DFT results

crystal, case, theory, remark, result
P substituting for Si at the (111) twin boundary in MnP-type NiSi, one solute atom per 1.14 nm², RPBE, not checked against measurements; the cut leaves faces that lie above the crystal's plain ones, "Rice-Wang strengthening energy per solute atom (positive = strengthening, negative = embrittling), solute in its most stable site on either fracture surface -0.41 eV"
Ti at the Ir(111)/TaN(0001) coincidence interface with N-terminated WC-type TaN, "one solute atom per 1.02 nm², matched at 16:13 surface cells, rotated by 13.9°, TaN strained by 2.7% and 2.7%", r²SCAN, "this method missed its lab check; an idealized interface, with no sites tried inside the TaN; the fracture surfaces are metastable", "change in ideal work of separation per segregant atom, Rice-Wang thermodynamic model, segregant on the Ir fracture surface (negative if embrittling) 0.21 eV; change in work of separation per area for cleavage that leaves the solute on iridium 0.03 J/m2"
Ru in place of Si at the coincidence heterointerface of tetragonal WSi2(110) and Si-terminated zinc-blende (3C) SiC(111), "one solute atom per 0.71 nm², matched at 4:9 surface cells, rotated by 0.2°, SiC strained by -1.7% and -2.5%", GGA-PBEsol, "the same calculation in r2SCAN missed its lab check; an idealized interface, with no sites tried inside the SiC", "solute-induced change in the work of separation per solute atom in the Rice-Wang model, solute on the WSi2 side after fracture (negative = embrittling) -0.33 eV"
P-for-Ir substitution at the coincidence-site-lattice interface of IrAl(110) with O-terminated α-quartz SiO2(0001), "one solute atom per 1.27 nm², matched at 10:6 surface cells, rotated by 0°, SiO2 strained by 1.4% and -0.6%", RPBE, "the same calculation in r2SCAN missed its lab check; an idealized interface, with no sites tried inside the SiO2; the partner has distorted; the fracture surfaces are metastable; a lower, rearranged form isn't counted; the conductor would break within itself first; the bare oxygen-rich face may have a lower form", "solute-induced change in the work of separation per solute atom in the Rice-Wang model, solute on the IrAl side after fracture (negative = embrittling) 0.08 eV"